{"formula": "C2/c SrGeO₃ (101̄)/F4̄3m BeS (100) heterostructure", "xc": "r2SCAN+rVV10 with HSE06 band edges", "valence-band offset (film minus the substrate) [eV]": -1.31, "conduction-band offset (film minus the substrate) [eV]": -0.119}
{"formula": "F4̄3m TbNiSb (100)/I4/mmm Ba₂ZrO₄ (001) heterostructure", "xc": "r2SCAN+rVV10 with HSE06 band edges", "remark": "4f levels left out", "valence-band offset (film minus the substrate) [eV]": 3.58, "conduction-band offset (film minus the substrate) [eV]": -0.580}
{"formula": "P6₃mc BeO (101̄0)/F4̄3m BeSe (100) heterostructure", "xc": "r2SCAN+rVV10 with HSE06 band edges", "valence-band offset (film minus the substrate) [eV]": -4.02, "conduction-band offset (film minus the substrate) [eV]": 2.24}
{"formula": "I41/a CaWO4(001) on Fm-3m PbTe(100)", "xc": "r2SCAN+rVV10 with HSE06 band edges", "valence-band offset (film minus the substrate) [eV]": -3.95, "conduction-band offset (film minus the substrate) [eV]": 1.25}
{"formula": "P6₃mc CdS (0001)A/R3̄m Bi₂Te₂S (0001) heterostructure", "xc": "r2SCAN+rVV10 with HSE06 band edges", "valence-band offset (film minus the substrate) [eV]": -0.279, "conduction-band offset (film minus the substrate) [eV]": 1.68}
{"formula": "Fm3̄m KF (100)/I4/mmm Na₂HgO₂ (001) heterostructure", "xc": "r2SCAN+rVV10 with HSE06 band edges", "valence-band offset (film minus the substrate) [eV]": -3.63, "conduction-band offset (film minus the substrate) [eV]": 1.97}
{"formula": "Fm3̄m CdF₂ (111)/P6₃/mmc MoSe₂ (0001) heterostructure", "xc": "r2SCAN+rVV10 with HSE06 band edges", "valence-band offset (film minus the substrate) [eV]": -3.76, "conduction-band offset (film minus the substrate) [eV]": 0.0619}
{"formula": "Pnma SrZrO3(010) on Fd-3m Ge(100)", "xc": "r2SCAN+rVV10 with HSE06 band edges", "valence-band offset (film minus the substrate) [eV]": -3.36, "conduction-band offset (film minus the substrate) [eV]": 1.27}
{"formula": "Fm3̄m MgO (100)/P4̄m2 AlInP₂ (100) [zincblende (110)] heterostructure, fit 2", "xc": "r2SCAN+rVV10 with HSE06 band edges", "valence-band offset (film minus the substrate) [eV]": -1.86, "conduction-band offset (film minus the substrate) [eV]": 2.65}
{"formula": "P3̄m1 SnSe₂ (0001)/Pnma SrGd₂O₄ (001) heterostructure", "xc": "r2SCAN+rVV10 with HSE06 band edges", "remark": "4f levels left out", "valence-band offset (film minus the substrate) [eV]": 0.0940, "conduction-band offset (film minus the substrate) [eV]": -3.73}
{"formula": "Fm3̄m CaF₂ (111)/P4₁2₁2 SiO₂ (101) heterostructure", "xc": "r2SCAN+rVV10 with HSE06 band edges", "valence-band offset (film minus the substrate) [eV]": -0.843, "conduction-band offset (film minus the substrate) [eV]": 1.09}
{"formula": "P3̄m1 MgI₂ (0001)/P6̄m2 InSe (0001) heterostructure", "xc": "r2SCAN+rVV10 with HSE06 band edges", "valence-band offset (film minus the substrate) [eV]": -1.05, "conduction-band offset (film minus the substrate) [eV]": 1.99}
{"formula": "P4₂/mnm TiO₂ (110)/Cmc2₁ Si₂N₂O (110) heterostructure", "xc": "r2SCAN+rVV10 with HSE06 band edges", "valence-band offset (film minus the substrate) [eV]": -1.31, "conduction-band offset (film minus the substrate) [eV]": -4.58}
{"formula": "R3̄m MgCN₂ (011̄2)/Ia3̄ In₂O₃ (100) heterostructure", "xc": "r2SCAN+rVV10 with HSE06 band edges", "valence-band offset (film minus the substrate) [eV]": 0.348, "conduction-band offset (film minus the substrate) [eV]": 2.77}
{"formula": "P3̄m1 CaO₂H₂ (0001)/P4₂/nmc HfO₂ (101) heterostructure", "xc": "r2SCAN+rVV10 with HSE06 band edges", "valence-band offset (film minus the substrate) [eV]": -0.496, "conduction-band offset (film minus the substrate) [eV]": -0.658}
{"formula": "P42/mnm GeO2(100) on Fd-3m Si(100)", "xc": "r2SCAN+rVV10 with HSE06 band edges", "valence-band offset (film minus the substrate) [eV]": -3.23, "conduction-band offset (film minus the substrate) [eV]": -0.600}
{"formula": "F-43m ZnSe(110) on Pnma CaSnO3(001)", "xc": "r2SCAN+rVV10 with HSE06 band edges", "valence-band offset (film minus the substrate) [eV]": 2.09, "conduction-band offset (film minus the substrate) [eV]": 0.222}
{"formula": "P3̄m1 MgI₂ (0001)/Pmmn CrSBr (001) heterostructure", "xc": "r2SCAN+rVV10 with HSE06 band edges", "valence-band offset (film minus the substrate) [eV]": 0.247, "conduction-band offset (film minus the substrate) [eV]": 2.65}
{"formula": "P4̄2m AgIn₅Se₈ (001)/Fd3̄m Ge (100) heterostructure", "xc": "r2SCAN+rVV10 with HSE06 band edges", "valence-band offset (film minus the substrate) [eV]": -1.29, "conduction-band offset (film minus the substrate) [eV]": -0.782}
{"formula": "Pnma Ba₃GeO (010)/Ibam SiS₂ (010) heterostructure", "xc": "r2SCAN+rVV10 with HSE06 band edges", "valence-band offset (film minus the substrate) [eV]": 3.23, "conduction-band offset (film minus the substrate) [eV]": -0.0696}
{"formula": "Fm3̄m LiF (100)/R3̄m Ba₂NF (101̄4) heterostructure", "xc": "r2SCAN+rVV10 with HSE06 band edges", "valence-band offset (film minus the substrate) [eV]": -5.67, "conduction-band offset (film minus the substrate) [eV]": 4.34}
{"formula": "P63mc BeO(11-20) on I41/a CaZnF4(101)", "xc": "r2SCAN+rVV10 with HSE06 band edges", "valence-band offset (film minus the substrate) [eV]": 2.39, "conduction-band offset (film minus the substrate) [eV]": 4.16}
{"formula": "Fd3̄m Ge (100)/P4₂/nmc HfO₂ (001) heterostructure", "xc": "r2SCAN+rVV10 with HSE06 band edges", "valence-band offset (film minus the substrate) [eV]": 4.70, "conduction-band offset (film minus the substrate) [eV]": -0.936, "measured": "the interface of Ge with HfO2: valence band offset 3 eV (Ge's edge is the higher, film, oxide grown by MOCVD, internal photoemission), conduction band offset 2 eV (HfO2's edge is the higher, film, ALD with H2O, local epitaxy on Ge, internal photoemission)"}
{"formula": "Fm3̄m NaCl (110)/P6₃/mmc InSe (0001) heterostructure", "xc": "r2SCAN+rVV10 with HSE06 band edges", "valence-band offset (film minus the substrate) [eV]": -1.95, "conduction-band offset (film minus the substrate) [eV]": 3.62}
{"formula": "P6₃/mmc Na₃Sb (0001)/Fd3̄m Ge (111) heterostructure", "xc": "r2SCAN+rVV10 with HSE06 band edges", "valence-band offset (film minus the substrate) [eV]": -0.991, "conduction-band offset (film minus the substrate) [eV]": -0.774}
{"formula": "P2/c Lu₂WO₆ (101)/P4/nmm Ba₂OTe (001) heterostructure", "xc": "r2SCAN+rVV10 with HSE06 band edges", "valence-band offset (film minus the substrate) [eV]": -2.91, "conduction-band offset (film minus the substrate) [eV]": -0.583}
{"formula": "R3̄c LaAlO₃ (112̄0)/F4̄3m InP (110) heterostructure", "xc": "r2SCAN+rVV10 with HSE06 band edges", "valence-band offset (film minus the substrate) [eV]": -2.61, "conduction-band offset (film minus the substrate) [eV]": 1.25}
{"formula": "P3̄m1 La₂O₃ (0001)/C2/c CaAl₄O₇ (100) heterostructure", "xc": "r2SCAN+rVV10 with HSE06 band edges", "valence-band offset (film minus the substrate) [eV]": 0.978, "conduction-band offset (film minus the substrate) [eV]": 0.372}
{"formula": "Fm3̄m NaBr (100)/P4̄m2 AlInAs₂ (001) [zincblende (100)] heterostructure", "xc": "r2SCAN+rVV10 with HSE06 band edges", "valence-band offset (film minus the substrate) [eV]": -2.98, "conduction-band offset (film minus the substrate) [eV]": 0.963}
{"formula": "Pm3̄m CsBr (110)/Pnma SnSe (100) heterostructure", "xc": "r2SCAN+rVV10 with HSE06 band edges", "valence-band offset (film minus the substrate) [eV]": -2.02, "conduction-band offset (film minus the substrate) [eV]": 2.56}
{"formula": "P6₃mc GaN (112̄0)/Cmcm InPO₄ (011) heterostructure", "xc": "r2SCAN+rVV10 with HSE06 band edges", "valence-band offset (film minus the substrate) [eV]": 2.29, "conduction-band offset (film minus the substrate) [eV]": 0.966}
{"formula": "I4₁/amd HfSiO₄ (100)/F4̄3m InAs (110) heterostructure", "xc": "r2SCAN+rVV10 with HSE06 band edges", "valence-band offset (film minus the substrate) [eV]": -3.92, "conduction-band offset (film minus the substrate) [eV]": 3.08}